Computed values

compound	case	method	shortest bond from adsorbate O to surface Ru [Å]	O-H bond length within the adsorbate [Å]
H2O on CO-precovered Ru(0001) (9.8 CO/nm²)	1.02 nm² cell	rev-vdW-DF2	2.22	0.99